DFT results

Formula & Case & Theory & Remark & Result \\
\hline
zinc-blende Si$_{0.5}$Ge$_{0.5}$ & zinc replacing silicon, ordered alloy phase, net charge -1, electron spin 1/2, defect symmetry ≈ Cs & r²SCAN on HSE06 geometries & probably depends on the cell's size & net unpaired spin on all germanium atoms combined 0.57 electrons; net unpaired spin on all silicon atoms combined 0.35 electrons; net unpaired spin on all zinc atoms combined 0.08 electrons \\
rutile GeO$_{2}$ & tungsten replacing germanium, charge +1, spin 1/2, about D2h symmetry & r²SCAN on HSE06 geometries & - & net unpaired spin on all germanium atoms combined 0.08 electrons; net unpaired spin on all oxygen atoms combined 0.19 electrons; net unpaired spin on all tungsten atoms combined 0.73 electrons \\